Pb2ZnHgTe4 (space group Cmmm)
functional: r2SCAN
theoretical density: 7.682 g cm⁻³
⟨dNN⟩: 2.894 angstrom
lattice parameter a: 9.102 angstrom
b-axis lattice constant: 12.70 angstrom
lattice constant c: 4.453 angstrom
mean distance d_avg of the 6 nearest atoms from the Zn site: 3.107 angstrom

cubic CrIrTiZn (space group F-43m, No. 216), uniaxial strain ε = -1% along [001]
functional: PBEsol
theoretical density: 10.80 g cm⁻³
⟨dNN⟩: 2.614 angstrom
shortest bond length from Zn to its first coordination sphere: 2.614 angstrom
longest Zn bond length in the first coordination shell: 2.614 angstrom
mean lateral strain ε_lat: 0.370 %

monoclinic Ag4Pd2Ti (space group C2/m, No. 12)
functional: r2SCAN
theoretical density: 10.05 g cm⁻³
⟨dNN⟩: 2.716 angstrom
lattice parameter a: 9.558 angstrom
b-axis lattice constant: 3.725 angstrom
lattice constant c: 6.468 angstrom
conventional unit cell angle β: 96.42 degrees

tetragonal GaIn4Zn3Zr8 (space group I4/mmm, No. 139)
functional: r2SCAN
theoretical density: 7.503 g cm⁻³
⟨dNN⟩: 2.945 angstrom
lattice parameter a: 6.140 angstrom
lattice constant c: 17.08 angstrom
mean distance d_avg of the 12 nearest atoms from the Zn site: 2.960 angstrom

trigonal In2Ni2Pd (space group P3m1, No. 156)
functional: r2SCAN
theoretical density: 9.196 g cm⁻³
⟨dNN⟩: 2.542 angstrom
lattice parameter a: 4.250 angstrom
lattice constant c: 5.233 angstrom
mean distance d_avg of the 11 nearest atoms from the Pd site: 2.784 angstrom

cubic NbNi2 (space group Fd-3m, No. 227), +0.8% biaxial strain parallel to (001)
functional: r2SCAN
theoretical density: 9.098 g cm⁻³
⟨dNN⟩: 2.511 angstrom
shortest bond length from Ni to its first coordination sphere: 2.379 angstrom
longest Ni bond length in the first coordination shell: 2.399 angstrom
(001) out-of-plane strain: -0.869 %

TaCr5 (space group Cmmm)
functional: r2SCAN
theoretical density: 9.832 g cm⁻³
⟨dNN⟩: 2.438 angstrom
lattice parameter a: 4.158 angstrom
b-axis lattice constant: 12.26 angstrom
lattice constant c: 2.921 angstrom
mean distance d_avg of the 8 nearest atoms from the Ta site: 2.574 angstrom

triclinic Ge3NiPdRu2Si (space group P1, No. 1), P1 configuration, 50% heteroatomic pairs
functional: r2SCAN
theoretical density: 8.822 g cm⁻³
⟨dNN⟩: 2.420 angstrom
lattice parameter a: 6.345 angstrom
b-axis lattice constant: 6.484 angstrom
lattice constant c: 7.168 angstrom

orthorhombic CSe2 (space group Pbcn, No. 60)
functional: HSE06+D3
theoretical density: 2.755 g cm⁻³
⟨dNN⟩: 1.687 angstrom
lattice parameter a: 6.311 angstrom
b-axis lattice constant: 8.308 angstrom
lattice constant c: 7.815 angstrom
average distance from the Se site to the atoms in its nearest-neighbour shell: 1.687 angstrom

orthorhombic AsB2In2N3 (space group Imm2, No. 44)
functional: r²SCAN+rVV10
theoretical density: 5.790 g cm⁻³
⟨dNN⟩: 1.740 angstrom
lattice parameter a: 3.286 angstrom
b-axis lattice constant: 9.511 angstrom
lattice constant c: 6.759 angstrom
mean distance d_avg of the 3 nearest atoms from the In site: 2.256 angstrom

trigonal BiBr6CsSn (space group P-31m, No. 162)
functional: HSE06
theoretical density: 3.977 g cm⁻³
⟨dNN⟩: 3.000 angstrom
lattice parameter a: 7.707 angstrom
lattice constant c: 15.26 angstrom

V2FePd5 (space group P-4m2)
functional: PBEsol
remark: doubtful
theoretical density: 10.45 g cm⁻³
⟨dNN⟩: 2.658 angstrom
lattice parameter a: 3.796 angstrom
lattice constant c: 7.606 angstrom
average distance from the Pd site to the atoms in its nearest-neighbour shell: 2.770 angstrom

CuAgS3 (space group C2)
functional: r2SCAN
theoretical density: 4.630 g cm⁻³
⟨dNN⟩: 2.277 angstrom
lattice parameter a: 10.95 angstrom
b-axis lattice constant: 4.208 angstrom
lattice constant c: 9.611 angstrom
conventional unit cell angle β: 119.9 degrees

tetragonal PtS4Sn (space group P-4m2, No. 115)
functional: HSE06
theoretical density: 5.587 g cm⁻³
⟨dNN⟩: 2.434 angstrom
lattice parameter a: 7.217 angstrom
lattice constant c: 10.09 angstrom

monoclinic S6SnV2 (space group C2/m, No. 12), antiferromagnetic order between adjacent (010) planes
functional: r²SCAN+D3(BJ)
theoretical density: 3.861 g cm⁻³
⟨dNN⟩: 2.387 angstrom

rhombohedral Pd2YZn (space group R-3m, No. 166)
functional: r2SCAN
theoretical density: 8.185 g cm⁻³
⟨dNN⟩: 2.688 angstrom
lattice parameter a: 4.386 angstrom
lattice constant c: 13.41 angstrom
smallest separation between any palladium atom and another atom: 2.618 angstrom

rhombohedral Al2BaO6Ti (space group R3, No. 146), R3 configuration, 67% heteroatomic pairs
functional: HSE06
theoretical density: 4.164 g cm⁻³
⟨dNN⟩: 1.956 angstrom
lattice parameter a: 4.970 angstrom
lattice constant c: 37.49 angstrom

PbMgLa2O5 (space group Immm)
functional: r2SCAN
theoretical density: 7.175 g cm⁻³
⟨dNN⟩: 2.269 angstrom
lattice parameter a: 3.870 angstrom
b-axis lattice constant: 5.988 angstrom
lattice constant c: 11.77 angstrom
mean distance d_avg of the 10 nearest atoms from the Pb site: 2.982 angstrom

hexagonal CuFeGe2La2 (space group P-6m2, No. 187)
functional: PBEsol
theoretical density: 7.137 g cm⁻³
⟨dNN⟩: 2.690 angstrom
lattice parameter a: 4.248 angstrom
lattice constant c: 8.074 angstrom
mean distance d_avg of the 3 nearest atoms from the Fe site: 2.453 angstrom

Nb2W7 (space group P-3m1)
functional: r2SCAN
theoretical density: 16.65 g cm⁻³
⟨dNN⟩: 2.747 angstrom
lattice parameter a: 4.517 angstrom
lattice constant c: 8.311 angstrom
mean distance d_avg of the 14 nearest atoms from the Nb site: 2.952 angstrom

orthorhombic Cd2La3O8Y (space group Amm2, No. 38)
functional: PBEsol
theoretical density: 6.644 g cm⁻³
⟨dNN⟩: 2.110 angstrom
lattice parameter a: 5.891 angstrom
b-axis lattice constant: 5.891 angstrom
lattice constant c: 12.37 angstrom
mean distance d_avg of the 6 nearest atoms from the Cd site: 2.208 angstrom

tetragonal Ba2ScSe4 (space group I4/mmm, No. 139)
functional: r2SCAN
theoretical density: 4.818 g cm⁻³
⟨dNN⟩: 2.799 angstrom
lattice parameter a: 5.166 angstrom
lattice constant c: 16.41 angstrom
average distance from the Se site to the atoms in its nearest-neighbour shell: 2.630 angstrom

cubic Au2Ga (space group Fm-3m, No. 225)
functional: r2SCAN
theoretical density: 13.67 g cm⁻³
⟨dNN⟩: 2.635 angstrom
lattice parameter a: 6.085 angstrom
mean distance d_avg of the 8 nearest atoms from the Ga site: 2.635 angstrom

orthorhombic BiCu2O2Se2Y (space group Cmm2, No. 35), Cmm2 atomic arrangement
functional: HSE06
theoretical density: 7.593 g cm⁻³
⟨dNN⟩: 2.387 angstrom
lattice parameter a: 5.505 angstrom
b-axis lattice constant: 16.50 angstrom
lattice constant c: 8.880 angstrom

orthorhombic InV2 (space group Cmcm, No. 63)
functional: r2SCAN
theoretical density: 7.592 g cm⁻³
⟨dNN⟩: 2.620 angstrom
lattice parameter a: 4.442 angstrom
b-axis lattice constant: 12.72 angstrom
lattice constant c: 3.356 angstrom
mean distance d_avg of the 14 nearest atoms from the In site: 2.946 angstrom

tetragonal AlAuW2 (space group I4/mmm, No. 139)
functional: r2SCAN
theoretical density: 15.55 g cm⁻³
⟨dNN⟩: 2.687 angstrom
lattice parameter a: 3.800 angstrom
lattice constant c: 8.751 angstrom
mean distance d_avg of the 12 nearest atoms from the W site: 2.827 angstrom

hexagonal RuS2Sc6 (space group P-62m, No. 189)
functional: r2SCAN
theoretical density: 4.239 g cm⁻³
⟨dNN⟩: 2.742 angstrom
lattice parameter a: 7.259 angstrom
lattice constant c: 3.734 angstrom
mean distance d_avg of the 9 nearest atoms from the S site: 2.846 angstrom

cubic AsP3Sn4 (space group Pm-3m, No. 221)
functional: PBEsol
theoretical density: 6.189 g cm⁻³
⟨dNN⟩: 2.783 angstrom
lattice parameter a: 5.566 angstrom
mean distance d_avg of the 6 nearest atoms from the Sn site: 2.783 angstrom

hexagonal OSnTi2 (space group P63/mmc, No. 194)
functional: r2SCAN
theoretical density: 6.512 g cm⁻³
⟨dNN⟩: 2.317 angstrom
lattice parameter a: 3.244 angstrom
lattice constant c: 12.90 angstrom
mean distance d_avg of the 6 nearest atoms from the O site: 2.118 angstrom

tetragonal GeMn4SiW2 (space group P4/mmm, No. 123)
functional: PBEsol
theoretical density: 11.77 g cm⁻³
⟨dNN⟩: 2.496 angstrom
lattice parameter a: 4.156 angstrom
lattice constant c: 5.621 angstrom
mean distance d_avg of the 14 nearest atoms from the W site: 2.690 angstrom

rhombohedral LaLuO6Ru2 (space group R3, No. 146)
functional: r2SCAN
theoretical density: 7.910 g cm⁻³
⟨dNN⟩: 2.104 angstrom
lattice parameter a: 5.433 angstrom
lattice constant c: 15.08 angstrom
mean distance d_avg of the 6 nearest atoms from the Lu site: 2.197 angstrom

rhombohedral La2O6SnSr (space group R3, No. 146), R3 configuration, 40% heteroatomic pairs
functional: HSE06
remark: doubtful: a label or description may not fit the structure that was computed
theoretical density: 6.186 g cm⁻³
⟨dNN⟩: 2.180 angstrom
lattice parameter a: 6.020 angstrom
lattice constant c: 29.77 angstrom